Calculations on K$_{3}$AsSe$_{3}$ in P2$_{1}$3, no. 198 with r2SCAN+rVV10 yield a calculated energy gap of 2.43 eV.

With hybrid DFT (HSE06), we obtain for YBiO$_{2}$Br$_{2}$ in Pmma, no. 51 a calculated energy gap of 4.37 eV.

Calculations on Rh$_{5}$Cu$_{3}$ in R$\bar{3}$m, no. 166 with DFT (r2SCAN) yield a mass per unit volume of 11.23 g/cm³, a decomposition energy ΔE$_{d}$ (compound minus competing phases) of 32 meV per atom and a density of states at the Fermi level of 0.89 per eV per atom.

With r2SCAN+rVV10, we obtain for LaPt$_{2}$B in P6$_{2}$22, no. 180 a mass per unit volume of 12.80 g/cm³, a decomposition energy ΔE$_{d}$ (compound minus competing phases) of -10 meV per atom, an energy of cohesion of 6.68 eV per atom and a density of states at the Fermi level of 0.27 per eV per atom.

With DFT (r2SCAN), we obtain for the (112) surface of α-Ta5Si3 in I4/mcm an E$_{vac}$ − E$_{F}$ of 3.88 eV.

With r2SCAN+rVV10, we obtain for LaAuSb in P6$_{3}$/mmc, no. 194 a calculated energy gap of 0.00 eV.

Calculations on a 4-fold vacancy next to a single Mg atom in polar HfO$_{2}$ (Δμ(O) = −3 eV) with our DFT code (r2SCAN, Freysoldt) yield a thermal trap depth (1st electron) of 1.71 eV, a vertical trap depth of the first electron of 2.83 eV, a correlation energy U of the defect center of 0.350 eV and a binding energy E$_{bind}$ of 1.21 eV.

With VASP (rev-vdW-DF2), we obtain for SiGeO$_{4}$ in the SSZ-35 (STF) framework at 4 bar and 320 K (5% Cl2 in N2, emptied to 0.02 bar) an uptake difference q$_{ads}$ − q$_{des}$ of 0.430 mmol/g.

With DFT-PBE, we obtain for the (100) surface of rock-salt ThC in Fm-3m a specific surface energy of 0.84 J/m².

Calculations on AgAlTe$_{2}$ in I$\bar{4}$2d, no. 122 with hybrid DFT (HSE06) yield a calculated energy gap of 2.12 eV. Measurements on AgAlTe2 (I-42d) find a band gap of 2.27 eV.

Calculations on W$_{2}$NiB$_{2}$ in Immm, no. 71 with DFT (r2SCAN) yield a net spin moment of 0.00 μ_B/atom.

Calculations on the (10$\bar{1}$1) Li$_{2}$Cu$_{3}$Ge surface in R$\bar{3}$m, no. 166 with DFT (r2SCAN) yield a specific surface energy of 1.10 J/m².